Computed values

formula; space group; system; theory; remark; result
single O atom on pristine freestanding graphene; -; where it lands; r2SCAN+rVV10; -; "frozen-sheet ν̃_harm of the highest guest mode 707 1/cm; 2nd highest harmonic vibrational frequency of the guest (sheet fixed) 526 1/cm; 3rd highest harmonic vibrational frequency of the guest (sheet fixed) 411 1/cm"
amorphous Ta2O5 with 4.7 OH per nm²; -; "reaction O-[C4H12NSi]* + Hf(NMe2)4 → O-Hf(NMe2)3* + [C4H12NSi]NMe2 (Hf(NMe2)4 = tetrakis(dimethylamido)hafnium) at a full inhibitor layer of bis(dimethylamino)dimethylsilane (bound by SiMe2(NMe2)2 + H* → SiC4H12N* + C2H7N; 3.1 per nm²), less one molecule per cell,, 1.27 nm² cell, gas at 10 Pa"; transition-state theory on r2SCAN+rVV10; "not checked against measurements; from a constrained structure, not a true saddle; one patch of a glass that a learned potential made; other bonds change too; the slab has a lower form; the true top may be higher; with estimated vibrations"; "log10 of the frequency factor for reaction of the adsorbed molecule in s⁻¹ at 250 °C 8.5; log k (base 10, k in s⁻¹) for the surface reaction from the adsorbed state at 250 °C -6.1"
amorphous SiCN:H dielectric whose H atomic fraction is 21% (represented by Si46N32C26H28); -; reaction Si-N + H2O → Si-OH + H-N of one molecule with one Si-N bond, at one 1.81 Å bond picked as typical, with the attacked Si bonded to 3 N and 1 C, and the leaving N to 3 Si at angles of 113° and 121° to the bond, in the product; r2SCAN+rVV10; "the glass is a bond-switching model; other bonds change too"; "partial charge of the attacked silicon from Bader analysis 3.05 e; net Bader charge on the departing N -1.95 e; net atomic charge of the molecule's O from Bader analysis -1.44 e; Bader charge on the transferred H atom 0.44 e"
perovskite LaScO3; -; (001) film at -1% biaxial strain, space group P21/m; GGA-PBEsol; not checked against measurements; calculated band gap 3.94 eV
gaseous Au(NH3); -; name: amminegold; binary-encounter-Bethe (BEB) theory on Hartree-Fock orbitals with an ωB97M-V threshold; "not checked against measurements; Hartree-Fock's electronic state may differ from DFT's"; "50 eV total electron ionisation (EI) cross-section 9.58 Å²; 70 eV total electron ionisation (EI) cross-section 9.96 Å²; 100 eV total electron ionisation (EI) cross-section 9.69 Å²; 200 eV total electron ionisation (EI) cross-section 7.83 Å²; 500 eV total electron ionisation (EI) cross-section 4.71 Å²; 1000 eV total electron ionisation (EI) cross-section 2.89 Å²"
orthorhombic RhSi (rhodium monosilicide); Pnma; freestanding nanowire (growth direction [010], diameter 0.75 nm), 10 atoms per repeat, as Rh5Si5, 300 K, current along the wire; PBEsol on rescaled r2SCAN geometries; "not checked against measurements; functionals differ widely on its moments; its moments gain little, and may vanish with more k-points"; "conductance in the ballistic limit 3.76 G₀; ballistic conductance per unit cross-sectional area 0.664 ×10¹⁵ S/m²; ratio of ballistic conductance per cross-sectional area to that of the bulk 1.74; conductivity normalised by its bulk value at the same constant τ 1.32"
am-Ga2O3; -; "O atom (bonded to 3 Ga; 2.83 Å from the defect) at interstitial H (charge -1; as H on metal; nearest metals Ga at 1.5 Å, Ga at 2.7 Å, Ga at 2.9 Å, Ga at 3.1 Å and Ga at 3.4 Å)"; r²SCAN; "not checked against measurements; a learned potential made the glass; usually not the lowest form at this charge; without the cell's charged background, about 0.2 eV higher per unit of positive charge; with the core hole its sign may differ"; "O 1s binding energy shift in the initial-state approximation, relative to the O mean in the pristine film -0.13 eV; initial-state O 1s core-level binding energy shift relative to the same atom in the defect-free structure -0.35 eV"
4H-carborundum; -; As–N defect pair (As_Si–N_i), 4H polytype, charge +1, spin 1/2, on the quasi-cubic site of Si, about C1 symmetry, nucleus: Si with 1 N at 1.72 Å and 3 C at 1.84 to 1.91 Å, 2.52 Å from the atom with the most spin, mean of 2 alike; r2SCAN on HSE06 geometries; -; local spin population from Voronoi analysis 0.024 electrons